- Nb₇V (space group I4/mmm): PBEsol lowest optical phonon at the zone centre (negative if imaginary) 107.8 cm⁻¹, resistivity from phonons at 300 K (in the basal plane) 25.14 μΩ cm, resistivity from phonons at 300 K (along c) 30.82 μΩ cm, electron-phonon coupling constant λ 1.365, electrons' mean free path at 300 K 1.976 nm
- ScZrCu₂Ga₂ (space group P6̄m2): PET-MAD-S 1.6 (machine-learned potential) lowest optical phonon at the zone centre (negative if imaginary) 115.3 cm⁻¹
- FeAsTe (space group P21/c): r2SCAN lowest optical phonon at the zone centre (negative if imaginary) 102.7 cm⁻¹
- Sn₂ZrS₂Se₄ (space group P3̄m1), using the Sn₂TiS₂Se₄ cell parameters: rVV10 lowest optical phonon at the zone centre (negative if imaginary) 22.33 cm⁻¹
- anatase-type SnO2 (space group I41/amd): PET-OMat-S (machine-learned potential) lowest optical phonon at the zone centre (negative if imaginary) 139.4 cm⁻¹
- Sr₂H₄SeS₃ (space group Cm), -1% uniaxial deformation along [001]: rVV10 lowest optical phonon at the zone centre (negative if imaginary) 15.16 cm⁻¹
- SrPb₂Se₃ (space group P3̄m1): PET-MAD-S 1.6 (machine-learned potential) lowest optical phonon at the zone centre (negative if imaginary) 40.51 cm⁻¹, mean lattice thermal conductivity at 300 K 1.069 W/(m K), lattice thermal conductivity across the c axis at 300 K 1.101 W/(m K), lattice thermal conductivity along the c axis at 300 K 1.006 W/(m K), mean lattice thermal conductivity at 300 K with a single isotope of each element 1.071 W/(m K)
- CuSnBi (space group F4̄3m): HSE06 lowest optical phonon at the zone centre (negative if imaginary) 61.32 cm⁻¹